When oxygen vacancy near the SiO2/Si(001) interface (5.9 Å into the amorphous SiO2 from interface 1, total charge 0, reaction: Si-Si + a free H atom → Si• + H-Si, or a bridge of H) is calculated with RPBE (remark: one path at one site in one model; more than one step, with one saddle converged; r2SCAN's zero-point terms may not suit the hybrids; not checked against measurements), the transition-state energy referenced to the bare neutral site and an isolated H atom is 0.43 eV.